First-principles data

At the r2SCAN meta-GGA level, a neutral nickel vacancy (Vac$_{\mathrm{Ni}}$) in cubic V$_7$Ni (Im-3m) (32-atom supercell, Ni-rich conditions) shows a formation enthalpy of 2.7 eV.
At the PBEsol+D3(BJ) level, a neutral tellurium vacancy (V$_{\mathrm{Te}}$) (site 5 of 5) in triclinic Cd$_2$Zn$_4$SeTe$_5$ (P1) (24 atoms per supercell, pure elements as reference) (remark: doubtful: it includes the strain energy of another functional's geometry) shows a formation enthalpy of 3.0 eV.
According to r2SCAN meta-GGA, a neutral calcium vacancy (V$_{\mathrm{Ca}}$) (7-fold site) in orthorhombic Ca$_5$InSi$_2$ (Fmmm) (32 atoms per supercell, pure elements as reference) has a formation enthalpy of 2.4 eV.
According to BEEF-vdW, neutral titanium on the zirconium site (Ti$_{\mathrm{Zr}}$) (site 2 of 2) in trigonal Zr$_2$TiSn$_2$Se$_{10}$ (P3m1) (45 atoms per supercell, pure elements as reference) (remark: doubtful: it includes the strain energy of another functional's geometry) has a formation enthalpy of 0.8 eV.
At the BEEF-vdW level, a neutral gallium vacancy (V$_{\mathrm{Ga}}$) (5-fold site) in tetragonal Y$_2$AgCu$_4$Ga$_3$ (P-4m2) (30 atoms per supercell, pure elements as reference) (remark: doubtful: it includes the strain energy of another functional's geometry) shows a formation enthalpy of 0.5 eV.
At the mBEEF level, the neutral lanthanum self-interstitial (La$_{\mathrm{i}}$) in triclinic La$_6$Ge$_2$Te$_3$S (P-1) (36 atoms per supercell, pure elements as reference) (remark: doubtful: it includes the strain energy of another functional's geometry) shows a formation enthalpy of 3.2 eV.
At the PET-MAD-S 1.6 (machine-learned potential) level, the neutral antimony self-interstitial (Sb$_{\mathrm{i}}$) in trigonal CaCu$_6$Sb$_4$ (P3) (33 atoms per supercell, pure elements as reference) shows a formation enthalpy of 2.2 eV.
At the r2SCAN meta-GGA level, a neutral oxygen vacancy (V$_{\mathrm{O}}$) (next to 1 Cd, 1 Mg and 2 Zn) in trigonal MgCdZn$_4$O$_6$ (P3) (36 atoms per supercell, pure elements as reference) shows a formation enthalpy of 4.0 eV.
At the SG4 level, a neutral tungsten vacancy (V$_{\mathrm{W}}$) (site 3 of 6) in orthorhombic ordered Ta$_{0.5}$Nb$_{0.5}$W$_7$ (Cmmm) (32 atoms per supercell, pure elements as reference) (remark: doubtful: it includes the strain energy of another functional's geometry) shows a formation enthalpy of 4.0 eV.
At the DFT (PBEsol) level, the neutral tellurium self-interstitial (Te$_{\mathrm{i}}$) in tetragonal La$_2$AsTe (P4/mmm) (32 atoms per supercell, pure elements as reference) shows a formation enthalpy of 1.1 eV.
According to r2SCAN meta-GGA, a neutral fluorine vacancy (V$_{\mathrm{F}}$) (7-fold site) in tetragonal ordered Ba$_{0.8}$Ca$_{0.2}$F$_2$ (I4/m) (30 atoms per supercell, pure elements as reference) has a formation enthalpy of 6.7 eV.
At the r2SCAN-L level, neutral aluminum on the indium site (Al$_{\mathrm{In}}$) in tetragonal InAl$_2$BN$_4$ (P-42m) (32 atoms per supercell, pure elements as reference) (remark: doubtful: it includes the strain energy of another functional's geometry) shows a formation enthalpy of -3.9 eV.
According to MACE-MPA-0 (machine-learned potential), a neutral Ta vacancy in SrTa2O6 (P4/mmm) (36-atom cell, from the pure elements) has a formation enthalpy of 15.0 eV.
According to HSE06 hybrid DFT, neutral tantalum on the niobium site (Ta$_{\mathrm{Nb}}$) in orthorhombic Ta$_2$NbW$_3$ (Cmmm) (36 atoms per supercell, pure elements as reference) (remark: doubtful: it includes the strain energy of another functional's geometry) has a formation enthalpy of -0.1 eV.
According to SevenNet-0 (machine-learned potential), neutral palladium on the nickel site (Pd$_{\mathrm{Ni}}$) (site 5 of 5) in orthorhombic PtPd$_2$Ni$_5$ (Pmm2) (32 atoms per supercell, pure elements as reference) has a formation enthalpy of 0.0 eV.
According to HSE06 hybrid DFT, a neutral nitrogen vacancy (V$_{\mathrm{N}}$) in monoclinic Ga$_5$N$_2$As$_3$ (C2) (30 atoms per supercell, pure elements as reference) (remark: doubtful: it includes the strain energy of another functional's geometry) has a formation enthalpy of 2.3 eV.
At the r2SCAN meta-GGA level, the neutral radium self-interstitial (Ra$_{\mathrm{i}}$) in trigonal LiRaFeF$_6$ (P312) (27 atoms per supercell, pure elements as reference) (remark: doubtful) shows a formation enthalpy of -2.3 eV.
At the DFT (PBEsol) level, a neutral C vacancy (site 2 of 3) in Nb2Ti3C5 (R-3m) (40-atom cell, from the pure elements) shows a formation enthalpy of 0.7 eV.
According to DFT (PBEsol), neutral silicon on the niobium site (Si$_{\mathrm{Nb}}$) in tetragonal NbWGeSi$_3$ (P4mm) (24 atoms per supercell, pure elements as reference) has a formation enthalpy of 4.2 eV.
According to HSE06 hybrid DFT, neutral nickel on the aluminum site (Ni$_{\mathrm{Al}}$) (8-fold site) in tetragonal Ru$_2$NiCuAl$_2$ (P4mm) (24 atoms per supercell, pure elements as reference) (remark: doubtful: it includes the strain energy of another functional's geometry) has a formation enthalpy of 2.0 eV.
According to DFT-LDA, neutral nitrogen on the lithium site (N$_{\mathrm{Li}}$) (next to 4 Li, 4 N and 2 V) in tetragonal Li$_7$VN$_4$ (P4$_2$/nmc) (48 atoms per supercell, pure elements as reference) (remark: doubtful: it includes the strain energy of another functional's geometry) has a formation enthalpy of 2.9 eV.
According to PET-OMat-S (machine-learned potential), the neutral tellurium self-interstitial (Te$_{\mathrm{i}}$) in monoclinic Sn$_2$Ge$_6$Se$_7$Te (Pm) (32 atoms per supercell, pure elements as reference) (remark: doubtful: it includes the strain energy of another functional's geometry) has a formation enthalpy of 2.1 eV.
At the HSE06 hybrid DFT level, a neutral germanium vacancy (V$_{\mathrm{Ge}}$) in tetragonal K$_2$BeGeTe$_4$ (I-4) (32 atoms per supercell, pure elements as reference) shows a formation enthalpy of 1.9 eV.
At the PET-OMAD-S (machine-learned potential) level, neutral niobium on the selenium site (Nb$_{\mathrm{Se}}$) (site 2 of 3) in a sheet of Nb$_2$Mo$_3$S$_7$Se$_3$ (30 atoms per supercell, pure elements as reference) shows a formation enthalpy of 3.4 eV.
According to HSE06 hybrid DFT, neutral copper on the silicon site (Cu$_{\mathrm{Si}}$) in monoclinic Cu$_2$SiTe$_3$ (Cm) (30 atoms per supercell, pure elements as reference) (remark: doubtful: it includes the strain energy of another functional's geometry) has a formation enthalpy of 0.6 eV.
At the mBEEF level, a neutral sulfur vacancy (V$_{\mathrm{S}}$) in orthorhombic LiCNS (Pnma) (32 atoms per supercell, pure elements as reference) (remark: doubtful: it includes the strain energy of another functional's geometry) shows a formation enthalpy of 1.1 eV.
According to HSE06 hybrid DFT, neutral titanium on the germanium site (Ti$_{\mathrm{Ge}}$) in natisite-type Na$_2$TiGeO$_5$ (36 atoms per supercell, pure elements as reference) has a formation enthalpy of -4.1 eV.
At the r2SCAN+rVV10 level, a neutral Ge vacancy in a sheet of CuGeO3 (30-atom cell, from the pure elements) (remark: not the ground state; doubtful: it includes the strain energy of another functional's geometry) shows a formation enthalpy of 8.5 eV.
According to MACE-MPA-0 (machine-learned potential), a neutral Fe vacancy (site 4 of 4) in Fe13Co3 (P4/mmm) (32-atom cell, Co-rich) has a formation enthalpy of 2.2 eV.
At the PET-OMat-S (machine-learned potential) level, a neutral Na-on-Ir antisite in NaIrS2 (R-3m) (28-atom cell, from the pure elements) shows a formation enthalpy of -0.2 eV.
At the HSE06 hybrid DFT level, a neutral lead vacancy (V$_{\mathrm{Pb}}$) (6-fold site) in rhombohedral Pb$_2$AsI (R3m) (28 atoms per supercell, pure elements as reference) (remark: doubtful: it includes the strain energy of another functional's geometry) shows a formation enthalpy of 1.5 eV.
At the DFT (PBEsol) level, neutral bismuth on the germanium site (Bi$_{\mathrm{Ge}}$) in monoclinic Y$_4$GeBi$_2$Te (P2/m) (32 atoms per supercell, pure elements as reference) shows a formation enthalpy of -0.2 eV.